Simulation summary

| Formula | Symmetry | System | Method | Remark | Atomic volume [A^3/atom] |
|---|---|---|---|---|---|
| Pt4NiCu3 | P4/mmm | -1.5% uniaxial strain along [100] | PET-OMat-S (machine-learned potential) | - | 13.7 |
| Sc2CrIr9 | P4/mmm | - | PBEsol | - | 14.3 |
| monoclinic Au6In5 | C2/m | -3% axial strain in the [100] direction | HSE06 | - | 21.0 |
| Ni5CuGa4 | P4/mmm | -2.4% biaxial strain in the (001) plane | r2SCAN | - | 11.6 |
| orthorhombic scandium orthoniobate (ScNbO4) | Cmmm | - | PBEsol | - | 11.8 |
| HfFeIr2 | P4/mmm | - | HSE06 | doubtful: the cell isn't fully relaxed | 15.4 |
| orthorhombic CCl2F3I | Cmce | -1.2% axial strain in the [001] direction | rVV10 | - | 20.7 |
| tetragonal Ti4TaC5 | I4/m | P = 10 GPa | r2SCAN+SOC | - | 10.0 |
| Ti4FeNi3 | P4/mmm | - | SevenNet-0 (machine-learned potential) | - | 13.4 |
| Cs2Ag2ZrSe4 | C222 | - | HSE06 | - | 32.9 |
| monoclinic Co2CuPtPd2Si6 | Pm | - | PBEsol | doubtful: the cells may differ in a second way, such as a distortion that only some of them made, so their differences needn't come from the stated change | 14.1 |
| Mo2GaC MAX phase | - | -0.8% axial strain in the [0001] direction | PET-MAD-S 1.6 (machine-learned potential) | - | 13.3 |